formula	system	theory	remark	net spin magnetisation per cell [μB]	highest spin magnetic moment among all atomic sites [μB]
CdVI4	neutral vanadium-on-I antisite (next to 1 Cd and 2 V) in a sheet, 36-site supercell	r²SCAN	doubtful: the run may have ended in a false, metastable or unconverged electronic or spin state	18	2.796